When ordered SiSe$_{0.5}$S$_{1.5}$ [C2, No. 5] is calculated with LAK (remark: doubtful: it includes the strain energy of another functional's geometry), the ΔH$_{mix}$ relative to SiS$_2$ (I$\bar{4}$2d) and SiSe$_2$ (I$\bar{4}$2d) is 6.808 meV per atom.

When SiSeS [I2$_1$2$_1$2$_1$, No. 24] is calculated with HSE12 (remark: doubtful: it includes the strain energy of another functional's geometry), the ΔH$_{mix}$ relative to SiS$_2$ (I$\bar{4}$2d) and SiSe$_2$ (I$\bar{4}$2d) is 7.061 meV per atom.